When N2H4 on a free-standing WS2 monolayer (not dissociated, surface concentration 0.72E14 cm-2) is calculated with r²SCAN+rVV10 (remark: not checked against measurements), the adsorption energy (negative if bound) is -0.27 eV. When a C atom (in C8H13Pt; bonded to 3 H and Pt; one of 2 alike) of the adsorbed product of the step Pt(MeCp)Me3 → Pt(MeCp)Me2* + Me* on bare Al(111) slab (adsorbate coverage of 0.91 per nm²) is calculated with r²SCAN ΔSCF on r²SCAN+rVV10 geometries (remark: its lab check passed, but had no case like this; the product may have lower forms), the core-level C 1s binding energy (from the Fermi level, calibrated to one measured line) is 283.83 eV. We ran TASK on Zn replacing Ga near the interface of Si3N4 on the polar GaN surfaces (3.5 Å into the GaN from its (0001) gallium-face interface with Si3N4 (interface 1)) (remark: one site in one model; the same calculation in HSE06 missed its lab check) and found that its transition level above valence band of GaN (0/-1) is 0.02 eV. We ran DFT-HSE06 on a Sr_Ga center in beta-gallium oxide (No. 12) (charge +1, spin 1, on the Ga site with 6 O at a mean 2.00 Å, about Cs symmetry, nucleus: Ga with 4 O at 1.81 to 1.89 Å, 1.89 Å from the atom with the most spin, mean of 2 alike) (remark: a lower, rearranged state exists; the isotropic part lacks core polarization) and found that its isotropic ⁶⁹Ga hyperfine coupling a is -30.5 MHz and its axial ⁶⁹Ga hyperfine coupling b (A∥ = a + 2b) is 0.64 MHz. We ran rev-vdW-DF2 on a SiH3SiHSiH3 adsorbate on Si-terminated TaSi2(10-12) bearing 7.9 Br atoms nm⁻² (A = 1.53 nm²) (remark: this method missed its lab check on clean surfaces; the surface itself rearranges; an adsorbed state may be short-lived; the layer has a lower arrangement that the search missed; may include a further rebuilding of the surface) and found that its formation energy (against SiH4(g) and H2(g)) is 0.54 eV. We ran DFT-HSE06 on an As dangling bond (backed by two Ga) near the interface of Al2O3 on As-terminated GaAs(001) (0.7 Å into the GaAs from interface 1, the upper As-terminated (001) face of GaAs against Al2O3, total charge 0, reaction: among the atoms of As• + NH3, a step that breaks As-As, Al-N and N-H and forms As-N, As-H and Al-N) (remark: one path at one site in one model; the dangling bond's spin starts on another atom; not checked against measurements) and found that its reaction energy (final less initial state) is 0.76 eV. When niobium in place of an tantalum atom in amorphous Ir45Ta55 (averaged over sites) is calculated with DFT-r2SCAN (remark: a learned potential made the glass), the Bader charge of Nb is 0.77 e, the Bader volume of Nb is 13.8 Å³, the magnetic moment of Nb is 0 μB and the distance from Nb to its nearest atom is 2.64 Å. When AlH3(N(CH3)3) on the Cl-covered Ru(0001) surface (5.9 Cl nm⁻²) (A = 1.02 nm²) is calculated with RPBE//rev-vdW-DF2 (remark: the same calculation in rev-vdW-DF2 missed its lab check on clean surfaces), the adsorption energy (negative if bound) is -2.13 eV. When O diffusion along the coincidence interface of Ru(0001) with N-terminated WC-type TaN(0001) (domain-matched at 16:13 surface unit cells, 13.9° twist, TaN carrying strains of 2.2% and 2.2%) is calculated with RPBE (remark: the same calculation in r2SCAN missed its lab check; an idealized interface), the activation energy including any defect formation (along [2-1-10]) is 2.59 eV, the activation energy including any defect formation (along [01-10]) is 2.59 eV, the activation energy in the easiest direction minus the bulk's is 1.61 eV and the activation energy in the easiest direction minus the bulk's, plus the segregation energy is -0.53 eV. We ran BEEF-vdW on rev-vdW-DF2 geometries on an ordered monolayer of the aminosilane C11H19NSi (O-H* + R-SiMe2(NMe2) → O-SiMe2R* + HNMe2, R = benzyl) on OH/NH-terminated β-Si3N4(0001) (6.0 and 6.0 nm⁻², respectively) (2 molecules/nm², 1 per cell) (remark: not checked against measurements; the uncoated surface has a lower, rebuilt form) and found that its reaction energy per molecule (from the uncoated surface and the gas, negative if favourable) is -1.22 eV. When a Rh adatom on Mo(211) is calculated with transition-state theory on PBEsol with r²SCAN+rVV10's prefactor (remark: the same calculation in r2SCAN+rVV10 missed its lab check on barriers), the rate per path of hopping in the second easiest direction (25 °C) is 1.2e-16 s⁻¹, the rate per path of hopping in the second easiest direction (100 °C) is 5.1e-11 s⁻¹, the rate per path of hopping in the second easiest direction (250 °C) is 0.00014 s⁻¹ and the rate per path of hopping in the second easiest direction (400 °C) is 0.51 s⁻¹. When Li_Zn–Li_Zn in zinc oxide (charge -1, spin 1/2, about C1 symmetry, nucleus: O with 3 Zn at 1.93 to 1.94 Å and 1 Li at 1.95 Å, 3.0 Å from the atom with the most spin) is calculated with DFT-HSE06, the principal ¹⁷O hyperfine value (smallest in size) is -0.51 MHz, the principal ¹⁷O hyperfine value (middle in size) is -0.68 MHz, the principal ¹⁷O hyperfine value (largest in size) is -18.9 MHz and the core-polarization part of the isotropic ¹⁷O hyperfine coupling is 5.02 MHz. We ran DFT-r2SCAN on an N dangling bond (backed by two Si) with added CH3 near the interface of Si4O5N2 on Si(001) (4.5 Å into the amorphous Si4O5N2 from interface 2) (remark: one site in one model; the site was built around H, so may be tight; a lower structure may be missing; not checked against measurements) and found that its binding energy (positive if bound) relative to a free CH3 radical (Fermi level at the VBM of Si) is 2.88 eV, its binding energy (positive if bound) relative to a free CH3 radical (Fermi level at mid-gap of Si) is 2.50 eV and its binding energy (positive if bound) relative to a free CH3 radical (Fermi level at the CBM of Si) is 2.12 eV. We ran PW6B95-D3(BJ)//ωB97X-D3(BJ) on the gas-phase insertion MoCp2Cl2 + SiH2 → Mo(SiH2Cl)Cp2Cl (remark: the same calculation in ωB97M-V missed its lab check on transition metals' reaction enthalpies) and found that its reaction enthalpy at 298 K is -339.9 kJ/mol. When W on a Ru site at the Σ7 (321)[-111] symmetric tilt grain boundary of CsCl-structured RuAl (Ru-site substitution at the loosest site, GB area per solute 1.00 nm²) is calculated with DFT-r2SCAN (remark: not checked against measurements), the segregation energy from a substitutional site in bulk RuAl (negative if bound) is 0.00 eV. When Mg_Zn–W_In in IGZO (No. 10) (Ga and Zn ordered in rows, charge +1, spin 1, on the In site with 6 O at a mean 2.19 Å, about C1 symmetry, nucleus: In with 6 O at 2.14 to 2.24 Å, 3.34 Å from the atom with the most spin, mean of 2 alike) is calculated with r²SCAN on HSE06 geometries (remark: sensitive to the k-mesh), the quadrupole coupling eQVzz/h of ¹¹⁵In is 147 MHz and the net spin on the atom (in its Voronoi cell) is 0.021 electrons.